DFT results

We ran HSE on the orthorhombic TaNbMnB₄(010) surface (Imm2) (slab thickness = 4.8 Å) and found that its magnetization M is 0.47 μ_B/atom.
We ran PBEsol+SOC on the trigonal Ru₂Co(0001) surface (P-3m1) (slab thickness = 12.6 Å) and found that its magnetization M is 0.30 μ_B/atom.
When the tetragonal CrRu₅Si₄(110) surface (P4/mmm) (slab thickness = 8.2 Å) is calculated with HSE (remark: not the ground state), the magnetization M is 0.25 μ_B/atom.
When a (110)-oriented film of MnNi₂Al₃ (slab thickness of about 8 Å) is calculated with DFT-LDA, the magnetization M is 0.42 μ_B/atom.
We ran r²SCAN+rVV10 on a sheet of VP2S6 (R3) (2 layers) and found that its magnetization M is 0.11 μ_B/atom.
We ran GGA-PBEsol on tetragonal LaMoO₄ (I4₁/amd) and found that its magnetization M is 0.16 μ_B/atom.
We ran HISS on monoclinic Tl₄Cr₂F₂ICl₅ (C2/m) and found that its magnetization M is 0.57 μ_B/atom.
When the tetragonal Fe₂AlSi(110) surface (P4/mmm) (slab thickness = 15.7 Å) is calculated with r²SCAN, the magnetization M is 0.27 μ_B/atom.